Formula & Case & Functional & Remark & Result \\
\hline
EtSH adsorbed on GaAs(110), with one OH on each top Ga and one H on each top As & molecular adsorption, coverage 0.74 nm⁻² & RPBE-D3//r²SCAN+rVV10 & not checked against measurements; the surface is metastable, as it has a lower form; at best metastable, as a reacted form is lower in r2SCAN+rVV10 & adsorption energy (negative if bound) -0.54 eV \\
C2H6 adsorbed on chlorinated monoclinic HfO2(-111), with 2.3 terminal Cl and 6.9 bridging Cl per nm² & coverage 0.76 per nm², intact & r²SCAN+rVV10 & not checked against measurements & adsorption energy (negative if bound) -0.23 eV \\
Al(CH$_3$)$_3$ on the Al/Cu-terminated η2-CuAl(001) surface, with a the longest and b the shortest cell axis & - & RPBE//rev-vdW-DF2 & the same calculation in rev-vdW-DF2 missed its lab check & adsorption energy (negative if bound) -0.37 eV; formation energy (against Al(s), CH4(g) and H2(g)) 1.74 eV \\
HNMe2 adsorbed on fluorinated α-Al2O3(1-102), with 8.2 terminal F and 8.2 bridging F per nm² & coverage 0.82 per nm², intact & rev-vdW-DF2//r²SCAN+rVV10 & not checked against measurements; the surface is metastable, as it has a lower form; a bond of the surface opens & adsorption energy (negative if bound) -2.08 eV \\
WOCl$_4$ on Si-terminated tetragonal WSi$_2$(112) in the presence of preadsorbed hydrogen (7.2 × 10¹⁴ atoms/cm²) & 1.24 nm² of surface per periodic cell & r²SCAN+rVV10//rev-vdW-DF2 & the same calculation in rev-vdW-DF2 missed its lab check on clean surfaces; the layer rearranges into a higher form than its reference, and a lower one may exist & adsorption energy (negative if bound) -1.87 eV \\
O$_3$ on a GaN(10$\bar{1}$0) slab terminated by one OH per top Ga atom and one H per top N atom & molecular adsorption, coverage 1.01 nm⁻² & RPBE-D3//r²SCAN+rVV10 & not checked against measurements & adsorption energy (negative if bound) -0.35 eV \\
Zr(NEtMe)4 adsorbed on hydroxylated β-Ga2O3(010), with 5.8 terminal OH and 5.8 bridging OH per nm² & molecular adsorption, coverage 0.49 nm⁻² & HSE06-D3//r²SCAN+rVV10 & not checked against measurements; at best metastable, as a reacted form is lower in r2SCAN+rVV10 & adsorption energy (negative if bound) -1.62 eV \\
additional CO on Mo(321) already covered with 9.0 CO/nm² & 1.11 nm² of surface per periodic cell & rev-vdW-DF2 & this method missed its lab check on clean surfaces; the surface itself rearranges; the layer rearranges into a lower form than its reference; the search may have missed a lower arrangement of the layer & adsorption energy (negative if bound) -1.27 eV; change in adsorption energy from the clean surface (positive if weaker) 0.96 eV \\
SiHMe3 adsorbed on hydroxylated wurtzite ZnO(0001), with 5.6 bridging OH per nm² & molecular adsorption, coverage 0.92 nm⁻² & HSE06-D3//r²SCAN+rVV10 & not checked against measurements; the slab has an unscreened polarization field; at best metastable, as a reacted form is lower in r2SCAN+rVV10 & adsorption energy (negative if bound) -0.61 eV \\
MoF$_6$ on clean Al(111) & molecular adsorption, coverage 0.91 nm⁻² & rev-vdW-DF2 & the same calculation in r2SCAN+rVV10 missed its lab check; at best metastable, as a reacted form is lower in r2SCAN+rVV10 & adsorption energy (negative if bound) -3.02 eV \\
atomic Cl adsorbate on Si-terminated tetragonal MoSi$_2$(112) with a preadsorbed C$_6$H$_6$ density of 1.8 per nm² & 1.65 nm² of surface per periodic cell & r²SCAN+rVV10//rev-vdW-DF2 & the same calculation in rev-vdW-DF2 missed its lab check on clean surfaces; an adsorbed state may be short-lived & adsorption energy (negative if bound) -3.73 eV \\
O$_3$ adsorbed on Ru(0001) already carrying 5.9 CH$_3$ adsorbates per square nanometre & 1.02 nm² of surface per periodic cell & r²SCAN+rVV10//rev-vdW-DF2 & the same calculation in rev-vdW-DF2 missed its lab check on clean surfaces; includes a transfer of charge that depends on the cell, and is probably overstated; an adsorbed state may be short-lived; only a state on top of the layer, and a chemisorbed one may have been missed; it may split as it lands & adsorption energy (negative if bound) -1.03 eV \\
AlH(CH3)2 adsorbed on Al/Sc-terminated Al3Sc(111) precovered with 8.6 Br per nm² & 1.16 nm² cell & optB88-vdW//rev-vdW-DF2 & the same calculation in rev-vdW-DF2 missed its lab check on clean surfaces & adsorption energy (negative if bound) -0.88 eV \\
CH$_3$N(CH$_3$)CHCH$_2$ on Al-terminated NiAl(100) & - & r²SCAN+rVV10//rev-vdW-DF2 & the same calculation in rev-vdW-DF2 missed its lab check & adsorption energy (negative if bound) -2.64 eV; formation energy (against CH4(g), NH3(g) and H2(g)) 2.33 eV \\
PH3 adsorbed on bare NiO(100) & coverage 0.73 per nm², intact & HSE06-D3//r²SCAN+rVV10 & not checked against measurements; no Hubbard U & adsorption energy (negative if bound) -0.73 eV \\
Si$_2$Cl$_6$ coadsorbed with a pre-existing acetylacetonate adlayer (2.6 acac per nm²) on a Co/Si-terminated CoSi(100) slab & 1.56 nm² cell, acac: acetylacetonate & rev-vdW-DF2 & this method missed its lab check on clean surfaces & adsorption energy (negative if bound) -0.53 eV \\